Compound & Symmetry & Method & Separation of the two highest valence bands in the VBM spin channel [eV] \\
\hline
Sr$_2$TaVO$_6$ & I4/m & r2SCAN+U & 0.00 \\
Mg2FeSbO6 & P21/m & r2SCAN+U & 0.00 \\